LiNaO4Sc2 (C2/m) by SevenNet-0 (machine-learned potential) → lowest optical phonon at the zone centre (negative if imaginary) 104.8 cm⁻¹
VOCl (Pmmn), +2.25% biaxial strain in the (001) plane by r2SCAN+D3(BJ) (remark: doubtful) → lowest optical phonon at the zone centre (negative if imaginary) -417.4 cm⁻¹
Pb6Te7Zn (R-3m) by MACE-MPA-0 (machine-learned potential) → lowest optical phonon at the zone centre (negative if imaginary) -37.93 cm⁻¹
lead zirconium oxide (Amm2), -1.5% uniaxial strain along [010] by PBEsol → lowest optical phonon at the zone centre (negative if imaginary) -69.04 cm⁻¹
hexagonal tungsten silicide (P6222), -3.6% biaxial strain in the (0001) plane by optB88-vdW → lowest optical phonon at the zone centre (negative if imaginary) 149.5 cm⁻¹
lead monoselenide, free-standing 2D crystal by RPBE → lowest optical phonon at the zone centre (negative if imaginary) 20.25 cm⁻¹
Ti2SiGe (P2/m), -1.5% biaxial strain in the (001) plane by PBEsol → lowest optical phonon at the zone centre (negative if imaginary) 113.1 cm⁻¹
BiNbO6Rb2 (Fm-3m) by PET-OMAD-S (machine-learned potential) → lowest optical phonon at the zone centre (negative if imaginary) 123.7 cm⁻¹
LiSeTeY (P3m1) by PBEsol → lowest optical phonon at the zone centre (negative if imaginary) 100.7 cm⁻¹
PtSiV6 (Pm-3), -0.75% biaxial strain in the (001) plane by PET-OMat-S (machine-learned potential) → lowest optical phonon at the zone centre (negative if imaginary) 132.3 cm⁻¹
Ag2CuMo2 (I4mm) by EAM (force field) (remark: doubtful: it relaxed to a cell whose proportions differ from the given one's by over 8%) → lowest optical phonon at the zone centre (negative if imaginary) 72.08 cm⁻¹
In5Ga2PAs6 (R3m) by SevenNet-0 (machine-learned potential) → lowest optical phonon at the zone centre (negative if imaginary) 23.49 cm⁻¹
TaVCN (P4/mmm) by PET-OMat-S (machine-learned potential) → lowest optical phonon at the zone centre (negative if imaginary) 81.74 cm⁻¹
Co3RhSi4 (R3) by GFN1-xTB (tight binding) → lowest optical phonon at the zone centre (negative if imaginary) 144.6 cm⁻¹
wurtzite indium monoantimonide (P63mc), +2% biaxial strain in the (0001) plane, other dimensions held by PET-OMAD-S (machine-learned potential) → lowest optical phonon at the zone centre (negative if imaginary) 32.96 cm⁻¹
Al5As4P (R3m) by PET-MAD-S 1.6 (machine-learned potential) → lowest optical phonon at the zone centre (negative if imaginary) 53.89 cm⁻¹
As2Co2NiPt (P-62m) by PET-OMat-S (machine-learned potential) → lowest optical phonon at the zone centre (negative if imaginary) -54.35 cm⁻¹
MoO6W (P4mm), -2.4% biaxial strain in the (001) plane, other dimensions held by PBE → lowest optical phonon at the zone centre (negative if imaginary) -302.4 cm⁻¹
HfZrSnSiS8 (Pmmm) by MACE-MPA-0 (machine-learned potential) → lowest optical phonon at the zone centre (negative if imaginary) -176.8 cm⁻¹
CuAu-ordered AISe (P-4m2), +1.5% biaxial strain in the (110) plane by MACE-MPA-0+D3(BJ) (machine-learned potential) → lowest optical phonon at the zone centre (negative if imaginary) 23.23 cm⁻¹
tantalum(V) oxide (Cmmm), +2% uniaxial strain along [010] by PBE → lowest optical phonon at the zone centre (negative if imaginary) 16.32 cm⁻¹
In2AlAs2Sb (Imm2) by LDA → lowest optical phonon at the zone centre (negative if imaginary) 45.76 cm⁻¹
zirconium titanate (I-4m2), -1.5% uniaxial strain along [001] by rigid-ion Morse (force field) → lowest optical phonon at the zone centre (negative if imaginary) 208.7 cm⁻¹
tantalum monophosphide (P-6m2), on the lattice of MoP by PBE → lowest optical phonon at the zone centre (negative if imaginary) 411.7 cm⁻¹
CsCl-type RuTi, -1.2% uniaxial strain along [110] by PBE → lowest optical phonon at the zone centre (negative if imaginary) 217.8 cm⁻¹
Cu3FeSi4 (R3) by PET-OMat-S (machine-learned potential) → lowest optical phonon at the zone centre (negative if imaginary) 87.49 cm⁻¹
BiIO2Sr (Cmcm), +0.5% biaxial strain in the (010) plane by PBEsol → lowest optical phonon at the zone centre (negative if imaginary) 53.95 cm⁻¹, mean electronic relative permittivity 5.065, long-wavelength refractive index (mean over directions) 2.251
Pb2MgSeTe2 (P-3m1) by PET-OMat-S (machine-learned potential) → lowest optical phonon at the zone centre (negative if imaginary) 42.02 cm⁻¹
GaInSb2 (P3m1) by r²SCAN → lowest optical phonon at the zone centre (negative if imaginary) 27.46 cm⁻¹
In3Ga2N5 (Cm) by PET-OMat-S (machine-learned potential) → lowest optical phonon at the zone centre (negative if imaginary) 97.08 cm⁻¹
MoN3TaW (P-6) by MACE-MPA-0 (machine-learned potential) → lowest optical phonon at the zone centre (negative if imaginary) 36.09 cm⁻¹
C4Si3Ta (P3m1) by PET-MAD-S 1.6 (machine-learned potential) → lowest optical phonon at the zone centre (negative if imaginary) 107.2 cm⁻¹